Simulation summary

YSiTe3 in P-31m was studied in r2SCAN+rVV10, where its net magnetic moment μ equals 0.00 μB/atom.

Within DFT (r2SCAN), GaNb4GeC2 in P-6m2 is found to have a net magnetic moment μ of 0.00 μB/atom.

Within r2SCAN+rVV10, ScAl7N8 in Cm is found to have a net magnetic moment μ of 0.00 μB/atom.

Within DFT (r2SCAN), InZn3Y4 in R-3m is found to have a net magnetic moment μ of 0.00 μB/atom.

Nb3Mo5 in Im-3m was studied in DFT (r2SCAN), where its net magnetic moment μ equals 0.00 μB/atom.

Within r2SCAN+rVV10, ZnCdMg2S4 in I-42m is found to have a net magnetic moment μ of 0.00 μB/atom.

Within DFT (r2SCAN), GaPdLu in Pnma is found to have a net magnetic moment μ of 0.00 μB/atom.

lepidocrocite (FeO2H) in Cmc21 was studied in r2SCAN+U+rVV10, where its net magnetic moment μ equals 0.00 μB/atom.

Hf2ZrN4 in I-42d was studied in DFT (r2SCAN), where its net magnetic moment μ equals 0.00 μB/atom.

Ga4In2O9 in C2/m was studied in DFT (PBEsol), where its net magnetic moment μ equals 0.00 μB/atom.

Within DFT (r2SCAN), RhCu7 in Fm-3m is found to have a net magnetic moment μ of 0.00 μB/atom.

AgPtO2 in P2/m was studied in DFT (r2SCAN), where its net magnetic moment μ equals 0.00 μB/atom.